First-principles data

HSE06+D3(BJ) run on monoclinic Hf₂SnSSe₅ (space group Cm), +2% uniaxial strain parallel to [010] finished: calculated minimum direct energy gap = 0.811 eV, E_strained − E_unstrained = 3.177 meV atom⁻¹, axial stress under uniaxial loading (tensile positive) = 2.104 GPa
r2SCAN+D3(BJ) run on monoclinic ZrTa₃Si₃GeTe₄ (space group Cm) finished: mean nearest-neighbour (NN) distance of silicon for a coordination number of 8 = 2.597 Å, mean nearest-neighbour (NN) distance of germanium for a coordination number of 8 = 2.612 Å
TASK run on trigonal Na₂TeO₃ (space group P321) finished: electron band mass = 1.26 mₑ
PET-OMat-S (machine-learned potential) run on tetragonal Zr₄TiCu (space group P4/mmm) finished: elastic stiffness constant C44 = 51.92 GPa, Hill-averaged Poisson ratio = 0.330, longitudinal acoustic velocity (polycrystalline average) = 4.682 km/s, transverse elastic wave velocity in the polycrystal = 2.357 km/s, θ_D from elastic constants = 288.6 K
r2SCAN+SOC run on CaRuN (space group P42/mmc) finished: volume = 15.8 Å³/atom
PET-MAD-S 1.6 (machine-learned potential) run on tetragonal SrInAlTe₄ (space group P4/nbm) finished: volume = 35.5 Å³/atom
DFT-PBEsol run on La4SiSeS2 (space group P2/m), on the lattice of Y4SiSeS2 finished: electron-phonon resistivity at 300 K = 24.6 μΩ-cm
DFT-PBEsol run on orthorhombic MoS₃ (space group Pbcn) finished: ρ = 3.381 g/cm³, ⟨d_NN⟩ = 2.159 Å, lattice parameter a = 8.142 Å, lattice constant b = 11.38 Å, lattice parameter c = 8.147 Å, mean first-shell distance ⟨R⟩ for the S site = 2.216 Å
DFT-PBEsol run on rhombohedral ZnGa₄P₄S (space group R3m), (112̄0) plane strained biaxially by +0.5% finished: static dielectric constant = 12.2
DFT (LDA) run on monoclinic MgPb₂SnSe₄ (space group C2/m) (remark: doubtful: the gap is so narrow that the bands may be inverted) finished: electron band mass = 0.20 mₑ
WC run on ZnSe finished: calculated minimum direct energy gap = 1.135 eV [experiment: band gap = 2.7 eV (bulk)]
DFT-HSE06 run on monoclinic Pb₃Zn₂STe₄ (space group Cm) finished: electron band mass = 0.38 mₑ
MACE-MPA-0 (machine-learned potential) run on Na3Ba2CaP2Sb (space group Amm2) finished: formation energy per atom = -0.76 eV atom⁻¹
PET-OMat-S (machine-learned potential) run on rhombohedral ordered In₀.₈Ga₀.₂P₀.₄Sb₀.₆ (space group R3m) (remark: without LO-TO splitting) finished: highest phonon wavenumber at q = 0 (without LO–TO splitting) = 291 cm-1
HSEsol run on hexagonal NiGaO₃ (space group P6₃/mmc), (112̄0) plane strained biaxially by +0.5% finished: maximum atom-resolved spin moment = 0.943 μ_B, E_strained − E_unstrained = -51.94 meV atom⁻¹, average in-plane stress (tensile positive) = -6.448 GPa
DFT-r2SCAN run on Pb3GeO8 (space group R-3) (remark: doubtful: the gap is so narrow that the bands may be crossed or inverted) finished: calculated minimum direct energy gap = 0.198 eV